First-principles data

| Formula | Space group | System | Functional | Remark | Result |
|---|---|---|---|---|---|
| an isolated pair of neutral Al and Cd atoms | - | lowest electronic state found, relative to the separate atoms | scalar-relativistic CCSD(T) | not checked against measurements | potential energy of interaction with the atoms 0.2 Å apart 11147.0 eV; potential energy of interaction with the atoms 0.25 Å apart 6850.2 eV; potential energy of interaction with the atoms 0.3 Å apart 4531.3 eV; potential energy of interaction with the atoms 0.35 Å apart 3162.4 eV; potential energy of interaction with the atoms 0.4 Å apart 2244.4 eV; potential energy of interaction with the atoms 0.45 Å apart 1610.5 eV |
| initially bare wurtzite ZnO(10-10), after adsorbing 8.9 HBr per nm² | - | 1.34 nm² cell | r2SCAN+rVV10 | a rebuilt layer, which a real surface needn't reach | Bader charge averaged over added bromine atoms that each bind 1 Zn and sit over 0.6 Å below one or more of those -0.59 e; mean Br–Zn bond distance for added Br coordinated to 1 Zn and lying more than 0.6 Å below at least one of them 2.368 Å |
| gas-phase reaction TiPh(OMe)3 → Ti(OMe)3 + Ph | - | - | r2SCAN-D4//PBE0-D3(BJ) | not checked against measurements | BDE_298 278.0 kJ mol⁻¹ |
| F on O's site in amorphous In-Zn oxide (In:Zn = 2:1) | - | at an O site originally bonded to Zn at 1.90 Å, In at 2.05 Å, In at 2.08 Å, Fermi level at the conduction band minimum, against ½F2 and ½O2 | HSE06 | a learned potential made the glass; not checked against measurements; one site in one model | ΔEf (charge +1) -1.44 eV |
| monoclinic GaAl₇N₈ | Cm, no. 8 | In(Al), ordered-alloy cell, site 2a, N coordination number 4, mean interatomic distance to these N atoms 1.90 Å | r2SCAN | - | d_min(In–N), q = 0 2.08 Å; In dopant offset from the lattice site at q = 0 0.00 Å |
| stack of α-In2Se3-type In2S3 (fourfold side up), α-In2Se3-type In2S3 (fourfold side down) and α-In2Se3-type In2S3 (fourfold side up) (bottom to top) in AcBbA BcCaB CbAaC stacking | - | atomic planes listed from the bottom, A/B/C for anions and a/b/c for cations | LDA | not checked against measurements | interlayer distance between the facing atomic planes of layers 1 and 2 from the bottom 2.825 Å; interlayer distance between the facing atomic planes of layers 2 and 3 from the bottom 2.763 Å |
| amorphous MoO₃ with 4.1 OH/nm² (model of the native oxide on Mo) | - | full inhibitor layer of aniline (bound by aniline + OH* → C6H6N* + H2O), 1.46 nm² periodic slab, molecular surface concentration 2.7 nm⁻² | HSE06-D3(BJ)//r2SCAN+rVV10 | r2SCAN+rVV10 missed its lab check on layers' densities and losses; one patch of a glass that a learned potential made; this layer may not form | mean ΔEr per molecule -0.07 eV; ΔEr of re-attaching the weakest-held molecule -0.12 eV |
| MoCl₄ adsorbed on Mo(110) with an Cl precoverage of 8.0 nm⁻² | - | supercell area of 1.12 nm² | optB88-vdW//rev-vdW-DF2 | the same calculation in rev-vdW-DF2 missed its lab check on clean surfaces; the layer rearranges into a higher form than its reference, and a lower one may exist; an adsorbed state may be short-lived; it may split as it lands | ΔΔE_ads vs. clean surface (positive = weaker binding) 5.15 eV |
| amorphous In-Ga-Zn oxide (In:Ga:Zn = 2:2:1) | - | O atom (of a hydroxyl; neighbours Zn at 2.04 Å (which has 5 O), In at 2.23 Å (6 O), In at 2.38 Å (7 O); H at 0.970 Å; 0.97 Å from the defect) at interstitial H (charge +1; as a hydroxyl; nearest metals In at 2.5 Å, In at 2.7 Å, In at 2.7 Å, In at 2.7 Å and Zn at 2.7 Å) | r2SCAN ΔSCF | a learned potential made the glass; includes a lasting rearrangement of the glass; without the cell's charged background, about 0.2 eV higher per unit of positive charge | O 1s core-level binding energy shift relative to the O average in the defect-free film 1.07 eV |
| C at the Ru(0001)/TiN(111) coincidence interface with Ti-terminated TiN | - | interfacial solute density of one atom per 1.01 nm², 16:13 surface cells in coincidence at 13.9°, TiN side strained by 0.3% and 0.3% | RPBE | the same calculation in r2SCAN missed its lab check; an idealized interface, with no sites tried inside the TiN; the conductor would break within itself first | Rice-Wang embrittlement energy per solute atom, signed negative for embrittlers and positive for cohesion enhancers, solute ending up on the Ru fracture surface 0.25 eV |
| amorphous InGaZnO4 of low density (5.53 g/cm³) | - | O atom (bonded to 2 In and 1 Ga; 3.02 Å from the defect) at an O vacancy holding two H (charge +2; as one H on metal and a hydroxyl; the missing O was bonded to 4 In; nearest metals In at 2.3 Å, In at 2.3 Å, In at 2.3 Å, In at 2.6 Å and Ga at 3.6 Å) | r2SCAN | not checked against measurements; a learned potential made the glass; without the cell's charged background, about 0.2 eV higher per unit of positive charge; with the core hole its sign may differ | O 1s BE shift (initial state only) vs. mean O BE of the defect-free film 0.64 eV; defect-induced initial-state shift in the O 1s binding energy of the same atom 0.43 eV |
| diamond cubic Si | Fd-3m | In on Si's site next to In on Si's site, charge -1, spin 1/2, about D3d symmetry, nucleus: Si with 4 Si at 2.33 to 2.36 Å, 3.92 Å from the atom with the most spin, mean of 12 alike | r2SCAN on HSE06 geometries | the isotropic part lacks core polarization | ²⁹Si a_iso 0.22 MHz; ²⁹Si anisotropic hyperfine parameter b (with A∥ = a + 2b) 0.15 MHz |
| methylated amorphous SiO₂ with 2.8 Si-CH₃/nm² and 1.4 OH/nm² (model of SiOCH) | - | reaction O-H* + MoF6 → O-MoF5* + HF, surface cell area 1.45 nm² | rev-vdW-DF2//r2SCAN+rVV10 | r2SCAN+rVV10 missed its lab check on barriers; one patch of a glass that a learned potential made; the slab may have a lower form | barrier height measured from the adsorbed state 0.90 eV; transition-state energy relative to the separated reactants 0.50 eV |
| HfAl | Cmcm | interstitial Hf | PBEsol + transition-state theory with r2SCAN vibrations | the same calculation in r2SCAN missed its lab check on diffusion in compounds; its lowest form is Hf on Al's site plus Al interstitial | log10(D_defect,a / cm² s⁻¹) at 300 °C -14.8 |
| pair of neutral I and Hf atoms in vacuum | - | spin-polarized (unrestricted), lowest state found | scalar-relativistic CCSD(T) | unlike r2SCAN's | excess of α over β electrons at an interatomic distance of 1.6 Å 1 |
| Y-Ta co-doped m-ZrO₂ (P21/c), 6.25 cat% Y and 6.25 cat% Ta | - | fully relaxed Zr₂₈Y₂Ta₂O₆₄ supercell, one special quasi-random structure | r2SCAN+rVV10 | - | density (ρ) 6.086 g/cm³; effective polar optical phonon frequency 343 cm^-1 |
| third transition state in the aqueous cleavage of the B-N bond of B(NH2)(OH)-NHB(NH2)2 (a cluster model of boron nitride) by HF2⁻ | - | 3 further explicit waters, etchant at 1 mol/L, associative path; at this point: H transfer | ωB97M-V/SMD//B3LYP-D4 | - | B-N WBO (bond to leaving group) 0.60; net atomic charge of the boron centre from intrinsic atomic orbitals 0.91 e; leaving-nitrogen IAO charge -0.73 e |
| gas-phase dissociative ionization e⁻ + GaMe(OiPr) → GaMe + OiPr⁺ (rearranged) + 2 e⁻ | - | - | B2GP-PLYP-D3(BJ)//ωB97X-D3(BJ) | not checked against measurements | thermochemical threshold at 0 K 8.05 eV |
| gaseous Al(O2CH)3 | - | name: tris(formato)aluminium | PBE0-D3(BJ)//ωB97X-D3(BJ) | not checked against measurements | ionisation energy (vertical) 11.38 eV; IE_ad (rearranged cation structure) 10.22 eV |
| one He atom on free-standing graphene with a divacancy whose 4 rim atoms are replaced by O | - | - | rev-vdW-DF2 on r2SCAN+rVV10 geometries | r2SCAN+rVV10 missed its lab check on the few such cases measured | physisorption binding energy Eb (negative for a bound state) -0.028 eV |
| β-Si₃N₄(0001) surface with 6.0 NH₂ groups and 6.0 NH groups per nm² | - | etch step (*N)2GeF2 + HF(g) + H2O(g) → (*N)GeF3···*NH + H2O(g) (HF adding across the Ge-N back bond, with H2O as the proton's relay; once the site has reacted with 1 HF; Ge in place of the reacting Si atom; the site also has a dative bond to *NH2), cell area 1.50 nm² | rev-vdW-DF2//r2SCAN+rVV10 | r2SCAN+rVV10 missed its lab check on barriers | transition-state energy relative to the separated reactants -0.52 eV; reverse barrier height measured from the adsorbed product state 0.53 eV |
| TiCl₄ on amorphous Al₂O₃ with 7.2 OH/nm² | - | molecular adsorbate, areal density 0.90 nm⁻² | RPA+rSE@PBEsol//r2SCAN+rVV10 | not checked against measurements; one small patch, and a learned potential made the glass; the surface is metastable, as it has a lower form | binding energy to the surface (negative if bound) -1.80 eV |
| cubic NbC | Fm-3m, no. 225 | H trapped at a vacancy of C, H adjacent to 6 Nb, relative to the defect-free crystal and gas-phase H₂, pure C as reservoir for the removed C | r2SCAN | not checked against measurements; the defect's cell may have distorted, which slightly raises its energy | solution energy without ZPE correction 0.12 eV; heat of solution with zero-point correction 0.11 eV |
| In-Ga-Zn oxide (amorphous, 2:1:2 metal atomic ratio) | - | O atom (neighbours In at 2.03 Å (which has 4 O), In at 2.12 Å (5 O), In at 2.25 Å (5 O), In at 2.30 Å (6 O); 1.85 Å from the defect) at an O vacancy (charge +2; the missing O was bonded to 2 In and 1 Zn; nearest metals In at 2.3 Å, In at 2.4 Å, Zn at 2.8 Å, In at 2.8 Å and In at 3.1 Å), 1 eV broadening, energies calibrated against the measured ZnO peak | r2SCAN with a full core hole | such values missed their lab check; a learned potential made the glass | O K-edge absorption onset at a cross section of 0.25 Mb 531.77 eV; absorption-weighted mean photon energy ⟨E⟩ at the O K edge from 528 to 548 eV 538.46 eV; energy position of peak 1 of 3 in the O K-edge X-ray absorption near-edge structure 533.1 eV; position of the 2nd of 3 oxygen K-edge absorption peaks 539.2 eV; photon energy at the 3rd of 3 O K-edge absorption maxima 542.0 eV |